Computed values

Crystal & System & Method & Remark & Core-level In 3d binding-energy shift (relative to its element's mean in the defect-free film) [eV] \\
\hline
a-InGaZnO4 at a low density of 5.53 g/cm³ & In atom (neighbours O at 2.07, 2.10, 2.13, 2.21 and 2.23 Å; nearest metal Ga at 3.09 Å), quenched structure 4, no defects & HSE06 ΔSCF on r2SCAN geometries & not checked against measurements; a learned potential made the glass & -0.06 \\